Calculated properties

[GFN1-xTB (tight binding)] ordered WS1.2Se0.8 [Cm], -1.6% biaxial strain in the (001) plane: direction-averaged hole mass mh (harmonic mean) = 0.632 m_0, strain energy = 3.883 meV/atom, average in-plane stress (tensile positive) = -2.325 GPa
[DFT (PBEsol)] Cs2CuAlI6 [Fm-3m]: theoretical VBM–CBM gap = 0.00 eV